First-principles data

crystal; space group; functional; result
MoTi; No. 74; DFT-r2SCAN; "plasma frequency 5.07 eV; rms Fermi velocity 3.78 ×10⁵ m/s; resistivity times mean free path 7.72 ×10⁻¹⁶ Ω m²; lowest plasma frequency 4.07 eV; highest plasma frequency 6.37 eV; resistivity times mean free path along best axis 4.99 ×10⁻¹⁶ Ω m²"
BaPt2Zn4; P42/mnm; DFT-r2SCAN; "plasma frequency 4.81 eV; rms Fermi velocity 7.84 ×10⁵ m/s; resistivity times mean free path 17.5 ×10⁻¹⁶ Ω m²; lowest plasma frequency 4.11 eV; highest plasma frequency 5.97 eV; resistivity times mean free path along best axis 11.9 ×10⁻¹⁶ Ω m²"
uranium diantimonide; No. 129; r2SCAN+rVV10; "plasma frequency 2.13 eV; rms Fermi velocity 3.00 ×10⁵ m/s; resistivity times mean free path 38.6 ×10⁻¹⁶ Ω m²; lowest plasma frequency 1.14 eV; highest plasma frequency 2.48 eV; resistivity times mean free path along best axis 29.6 ×10⁻¹⁶ Ω m²"
Al8CoY2; No. 123; DFT-r2SCAN; "plasma frequency 4.50 eV; rms Fermi velocity 6.95 ×10⁵ m/s; resistivity times mean free path 17.7 ×10⁻¹⁶ Ω m²; lowest plasma frequency 2.74 eV; highest plasma frequency 5.16 eV; resistivity times mean free path along best axis 13.8 ×10⁻¹⁶ Ω m²"
Au4AgSr2Sb3; No. 115; r2SCAN+rVV10; "plasma frequency 3.70 eV; rms Fermi velocity 6.29 ×10⁵ m/s; resistivity times mean free path 26.3 ×10⁻¹⁶ Ω m²; lowest plasma frequency 3.10 eV; highest plasma frequency 3.97 eV; resistivity times mean free path along best axis 23.0 ×10⁻¹⁶ Ω m²"
Sr3YS4; Cmmm; r2SCAN+rVV10; "plasma frequency 3.42 eV; rms Fermi velocity 6.93 ×10⁵ m/s; resistivity times mean free path 29.4 ×10⁻¹⁶ Ω m²; lowest plasma frequency 3.20 eV; highest plasma frequency 3.62 eV; resistivity times mean free path along best axis 27.0 ×10⁻¹⁶ Ω m²"
UGeSe; No. 139; DFT-r2SCAN; "plasma frequency 1.59 eV; rms Fermi velocity 1.59 ×10⁵ m/s; resistivity times mean free path 33.0 ×10⁻¹⁶ Ω m²; lowest plasma frequency 0.97 eV; highest plasma frequency 1.83 eV; resistivity times mean free path along best axis 24.3 ×10⁻¹⁶ Ω m²"
V13Ti3; No. 38; DFT-r2SCAN; "plasma frequency 3.82 eV; rms Fermi velocity 2.65 ×10⁵ m/s; resistivity times mean free path 9.80 ×10⁻¹⁶ Ω m²; lowest plasma frequency 3.76 eV; highest plasma frequency 3.87 eV; resistivity times mean free path along best axis 9.44 ×10⁻¹⁶ Ω m²"
BiSn2In8; No. 12; DFT-r2SCAN; "plasma frequency 6.10 eV; rms Fermi velocity 9.16 ×10⁵ m/s; resistivity times mean free path 13.0 ×10⁻¹⁶ Ω m²; lowest plasma frequency 5.22 eV; highest plasma frequency 6.56 eV; resistivity times mean free path along best axis 11.3 ×10⁻¹⁶ Ω m²"
La2Pt3GaAl4; P-4m2; DFT-r2SCAN; "plasma frequency 4.24 eV; rms Fermi velocity 4.75 ×10⁵ m/s; resistivity times mean free path 14.2 ×10⁻¹⁶ Ω m²; lowest plasma frequency 2.52 eV; highest plasma frequency 4.87 eV; resistivity times mean free path along best axis 10.9 ×10⁻¹⁶ Ω m²"
Au3CuSr2Sb4; No. 115; r2SCAN+rVV10; "plasma frequency 4.35 eV; rms Fermi velocity 8.04 ×10⁵ m/s; resistivity times mean free path 22.4 ×10⁻¹⁶ Ω m²; lowest plasma frequency 2.18 eV; highest plasma frequency 5.10 eV; resistivity times mean free path along best axis 16.5 ×10⁻¹⁶ Ω m²"
VNb2Ti; No. 123; DFT-r2SCAN; "plasma frequency 5.35 eV; rms Fermi velocity 4.00 ×10⁵ m/s; resistivity times mean free path 7.17 ×10⁻¹⁶ Ω m²; lowest plasma frequency 5.28 eV; highest plasma frequency 5.39 eV; resistivity times mean free path along best axis 7.09 ×10⁻¹⁶ Ω m²"
Y3Si2; No. 127; DFT-r2SCAN; "plasma frequency 2.28 eV; rms Fermi velocity 3.13 ×10⁵ m/s; resistivity times mean free path 32.1 ×10⁻¹⁶ Ω m²; lowest plasma frequency 2.06 eV; highest plasma frequency 2.38 eV; resistivity times mean free path along best axis 29.9 ×10⁻¹⁶ Ω m²"
GaTi4N2S; P-6m2; DFT-r2SCAN; "plasma frequency 3.77 eV; rms Fermi velocity 3.54 ×10⁵ m/s; resistivity times mean free path 13.5 ×10⁻¹⁶ Ω m²; lowest plasma frequency 2.48 eV; highest plasma frequency 4.27 eV; resistivity times mean free path along best axis 10.6 ×10⁻¹⁶ Ω m²"
SnAlGa5; No. 123; DFT-r2SCAN; "plasma frequency 8.65 eV; rms Fermi velocity 12.5 ×10⁵ m/s; resistivity times mean free path 8.72 ×10⁻¹⁶ Ω m²; lowest plasma frequency 8.22 eV; highest plasma frequency 8.86 eV; resistivity times mean free path along best axis 8.32 ×10⁻¹⁶ Ω m²"
InIr2Si2; No. 139; DFT-r2SCAN; "plasma frequency 5.30 eV; rms Fermi velocity 7.64 ×10⁵ m/s; resistivity times mean free path 14.3 ×10⁻¹⁶ Ω m²; lowest plasma frequency 3.47 eV; highest plasma frequency 6.01 eV; resistivity times mean free path along best axis 11.5 ×10⁻¹⁶ Ω m²"
Rh5Te8; No. 164; DFT-r2SCAN; "plasma frequency 2.87 eV; rms Fermi velocity 3.20 ×10⁵ m/s; resistivity times mean free path 21.6 ×10⁻¹⁶ Ω m²; lowest plasma frequency 2.60 eV; highest plasma frequency 3.00 eV; resistivity times mean free path along best axis 21.2 ×10⁻¹⁶ Ω m²"
HfNiPd2; P4/mmm; DFT-r2SCAN; "plasma frequency 2.56 eV; rms Fermi velocity 5.33 ×10⁵ m/s; resistivity times mean free path 50.0 ×10⁻¹⁶ Ω m²; lowest plasma frequency 2.50 eV; highest plasma frequency 2.69 eV; resistivity times mean free path along best axis 43.5 ×10⁻¹⁶ Ω m²"
MoMnRb2N4; No. 5; DFT-r2SCAN; "plasma frequency 1.01 eV; rms Fermi velocity 2.42 ×10⁵ m/s; resistivity times mean free path 126 ×10⁻¹⁶ Ω m²; lowest plasma frequency 0.69 eV; highest plasma frequency 1.17 eV; resistivity times mean free path along best axis 96.1 ×10⁻¹⁶ Ω m²"
PtRuMg4Si2; No. 187; DFT-r2SCAN; "plasma frequency 4.92 eV; rms Fermi velocity 9.33 ×10⁵ m/s; resistivity times mean free path 19.9 ×10⁻¹⁶ Ω m²; lowest plasma frequency 0.51 eV; highest plasma frequency 6.02 eV; resistivity times mean free path along best axis 13.3 ×10⁻¹⁶ Ω m²"
Ga2InSr8; No. 12; DFT-r2SCAN; "plasma frequency 1.29 eV; rms Fermi velocity 2.87 ×10⁵ m/s; resistivity times mean free path 91.3 ×10⁻¹⁶ Ω m²; lowest plasma frequency 0.96 eV; highest plasma frequency 1.56 eV; resistivity times mean free path along best axis 64.0 ×10⁻¹⁶ Ω m²"
Sn2GaPd4; No. 1; DFT-r2SCAN; "plasma frequency 4.05 eV; rms Fermi velocity 6.10 ×10⁵ m/s; resistivity times mean free path 19.8 ×10⁻¹⁶ Ω m²; lowest plasma frequency 3.71 eV; highest plasma frequency 4.42 eV; resistivity times mean free path along best axis 16.7 ×10⁻¹⁶ Ω m²"
BaPd2SnSb; P21/m; DFT-r2SCAN; "plasma frequency 4.52 eV; rms Fermi velocity 6.26 ×10⁵ m/s; resistivity times mean free path 15.7 ×10⁻¹⁶ Ω m²; lowest plasma frequency 3.27 eV; highest plasma frequency 5.04 eV; resistivity times mean free path along best axis 12.7 ×10⁻¹⁶ Ω m²"
MoPt6Al; P4/mmm; DFT-r2SCAN; "plasma frequency 3.33 eV; rms Fermi velocity 3.43 ×10⁵ m/s; resistivity times mean free path 17.7 ×10⁻¹⁶ Ω m²; lowest plasma frequency 2.49 eV; highest plasma frequency 3.67 eV; resistivity times mean free path along best axis 15.1 ×10⁻¹⁶ Ω m²"
SnCu4BaP2; No. 123; DFT-r2SCAN; "plasma frequency 4.28 eV; rms Fermi velocity 6.12 ×10⁵ m/s; resistivity times mean free path 17.4 ×10⁻¹⁶ Ω m²; lowest plasma frequency 3.21 eV; highest plasma frequency 4.73 eV; resistivity times mean free path along best axis 14.9 ×10⁻¹⁶ Ω m²"
La2MgRh4Ga3; P-4m2; DFT-r2SCAN; "plasma frequency 3.36 eV; rms Fermi velocity 4.39 ×10⁵ m/s; resistivity times mean free path 20.0 ×10⁻¹⁶ Ω m²; lowest plasma frequency 3.00 eV; highest plasma frequency 3.53 eV; resistivity times mean free path along best axis 17.9 ×10⁻¹⁶ Ω m²"
CuCaSr3; No. 221; DFT-r2SCAN; "plasma frequency 3.41 eV; rms Fermi velocity 5.30 ×10⁵ m/s; resistivity times mean free path 23.1 ×10⁻¹⁶ Ω m²; spin polarisation of current 0.0 %"
SnGaIrCa; No. 36; DFT-r2SCAN; "plasma frequency 4.44 eV; rms Fermi velocity 6.25 ×10⁵ m/s; resistivity times mean free path 16.1 ×10⁻¹⁶ Ω m²; lowest plasma frequency 3.32 eV; highest plasma frequency 5.18 eV; resistivity times mean free path along best axis 12.0 ×10⁻¹⁶ Ω m²"
Ir3Ru3W2; No. 6; DFT-r2SCAN; "plasma frequency 4.80 eV; rms Fermi velocity 5.65 ×10⁵ m/s; resistivity times mean free path 13.0 ×10⁻¹⁶ Ω m²; lowest plasma frequency 4.76 eV; highest plasma frequency 4.84 eV; resistivity times mean free path along best axis 12.5 ×10⁻¹⁶ Ω m²"
YAg2SnS4; P2/m; DFT-r2SCAN; "plasma frequency 3.24 eV; rms Fermi velocity 7.27 ×10⁵ m/s; resistivity times mean free path 34.7 ×10⁻¹⁶ Ω m²; lowest plasma frequency 2.49 eV; highest plasma frequency 3.85 eV; resistivity times mean free path along best axis 25.4 ×10⁻¹⁶ Ω m²"
ZnAuY; No. 189; DFT-r2SCAN; "plasma frequency 4.26 eV; rms Fermi velocity 4.96 ×10⁵ m/s; resistivity times mean free path 15.6 ×10⁻¹⁶ Ω m²; lowest plasma frequency 3.70 eV; highest plasma frequency 5.21 eV; resistivity times mean free path along best axis 9.17 ×10⁻¹⁶ Ω m²"
In2ZrSc; No. 123; DFT-r2SCAN; "plasma frequency 4.26 eV; rms Fermi velocity 5.19 ×10⁵ m/s; resistivity times mean free path 14.8 ×10⁻¹⁶ Ω m²; lowest plasma frequency 3.51 eV; highest plasma frequency 4.59 eV; resistivity times mean free path along best axis 13.0 ×10⁻¹⁶ Ω m²"